DFT results

Within RPBE//rev-vdW-DF2, CH$_3$O overlayer on Rh(100) (1.16 nm² cell) is found to have a mean formation energy per adsorbate (0.9 per nm², against CH4(g), H2O(g) and H2(g)) of 1.45 eV, a mean formation energy per adsorbate (2.6 per nm², against CH4(g), H2O(g) and H2(g)) of 1.52 eV, a mean formation energy per adsorbate (4.3 per nm², against CH4(g), H2O(g) and H2(g)) of 1.54 eV, a mean formation energy per adsorbate (6.0 per nm², against CH4(g), H2O(g) and H2(g)) of 1.58 eV, a mean formation energy per adsorbate (6.9 per nm², against CH4(g), H2O(g) and H2(g)) of 1.60 eV and a mean formation energy per adsorbate (7.7 per nm², against CH4(g), H2O(g) and H2(g)) of 1.73 eV.
an adlayer of atomic Al on Al/Cu-terminated θ-CuAl2(101) (1.41 nm² cell) was studied in optB88-vdW//rev-vdW-DF2 (remark: not checked against measurements; lies above a mixture of thinner and denser layers in rev-vdW-DF2), where its mean formation energy per adsorbate (6.4 per nm², against Al(s)) equals -0.04 eV, its mean formation energy per adsorbate (8.5 per nm², against Al(s)) equals -0.05 eV and its mean formation energy per adsorbate (10.7 per nm², against Al(s)) equals -0.07 eV.
the atomic-O-covered Al-terminated D023-ZrAl$_3$(110) surface (1.47 nm² cell) was studied in RPBE//rev-vdW-DF2 (remark: not checked against measurements; the surface itself rearranges), where its mean formation energy per adsorbate (21.1 per nm², against O2(g)) equals -4.03 eV and its mean formation energy per adsorbate (21.8 per nm², against O2(g)) equals -4.02 eV.
Within rev-vdW-DF2, an adsorbate layer of CH$_3$CH(CH$_2$)CH$_3$ on Ni$_2$Al$_3$(10-11) with Al termination (1.21 nm² cell) (remark: not checked against measurements) is found to have a mean formation energy per adsorbate (0.8 per nm², against CH4(g) and H2(g)) of 1.55 eV, a mean formation energy per adsorbate (1.7 per nm², against CH4(g) and H2(g)) of 1.53 eV, a mean formation energy per adsorbate (2.5 per nm², against CH4(g) and H2(g)) of 1.57 eV, a mean formation energy per adsorbate (3.3 per nm², against CH4(g) and H2(g)) of 1.59 eV, a mean formation energy per adsorbate (4.1 per nm², against CH4(g) and H2(g)) of 1.68 eV and a mean formation energy per adsorbate (5.0 per nm², against CH4(g) and H2(g)) of 2.01 eV.
Al-terminated NiAl(100) with an adlayer of O atoms (1.0 nm² cell) was studied in r²SCAN+rVV10//rev-vdW-DF2 (remark: not checked against measurements; the surface itself rearranges; lies above a mixture of thinner and denser layers in rev-vdW-DF2), where its mean formation energy per adsorbate (6.0 per nm², against O2(g)) equals -4.48 eV.
Within optB88-vdW//rev-vdW-DF2, SiCl-covered Si/Ti-terminated Ti$_5$Si$_3$(0001) (1.44 nm² cell) (remark: not checked against measurements; at best metastable in rev-vdW-DF2; lies above a mixture of thinner and denser layers in rev-vdW-DF2) is found to have a mean formation energy per adsorbate (4.2 per nm², against SiH4(g), HCl(g) and H2(g)) of -1.52 eV.
Within r²SCAN+rVV10//rev-vdW-DF2, C/Ir(100) adlayer system with atomic C (1.19 nm² cell) (remark: the surface itself rearranges) is found to have a mean formation energy per adsorbate (10.1 per nm², against CH4(g) and H2(g)) of 1.58 eV and a mean formation energy per adsorbate (15.1 per nm², against CH4(g) and H2(g)) of 2.02 eV.
an adlayer of CoCp on Co/Si-terminated CoSi2(110) (1.62 nm² cell) was studied in RPBE//rev-vdW-DF2 (remark: not checked against measurements; a forced packing, past saturation), where its mean formation energy per adsorbate (4.9 per nm², against Co(s), CH4(g) and H2(g)) equals 7.39 eV.
an adlayer of atomic Ni on Ni/Si-terminated NiSi(010) (axes b < a < c) (1.16 nm² cell) was studied in r²SCAN+rVV10//rev-vdW-DF2 (remark: not checked against measurements), where its mean formation energy per adsorbate (0.9 per nm², against Ni(s)) equals -0.46 eV.
Within optB88-vdW//rev-vdW-DF2, adsorbed silicon atoms on the Al/Cu-terminated η2-CuAl(001) surface, indexed with b < c < a (1.23 nm² cell) (remark: not checked against measurements; at best metastable in rev-vdW-DF2) is found to have a mean formation energy per adsorbate (16.2 per nm², against SiH4(g) and H2(g)) of 0.13 eV and a mean formation energy per adsorbate (17.0 per nm², against SiH4(g) and H2(g)) of 0.15 eV.
Within r²SCAN+rVV10//rev-vdW-DF2, a layer of adsorbed acetylacetonate ligands on the Al/Ru-terminated RuAl(110) surface (1.01 nm² cell, acac: acetylacetonate) (remark: not checked against measurements; the surface itself rearranges; the slab's lower magnetic state isn't used) is found to have a mean formation energy per adsorbate (4.9 per nm², against CH4(g), H2O(g) and H2(g)) of 5.39 eV.
an adlayer of Cp on Si-terminated Mo$_5$Si$_3$(110) (1.68 nm² cell) was studied in optB88-vdW//rev-vdW-DF2 (remark: not checked against measurements), where its mean formation energy per adsorbate (0.6 per nm², against CH4(g) and H2(g)) equals 5.17 eV, its mean formation energy per adsorbate (1.2 per nm², against CH4(g) and H2(g)) equals 5.16 eV, its mean formation energy per adsorbate (1.8 per nm², against CH4(g) and H2(g)) equals 5.16 eV, its mean formation energy per adsorbate (2.4 per nm², against CH4(g) and H2(g)) equals 5.20 eV, its mean formation energy per adsorbate (3.0 per nm², against CH4(g) and H2(g)) equals 5.30 eV and its mean formation energy per adsorbate (3.6 per nm², against CH4(g) and H2(g)) equals 5.33 eV.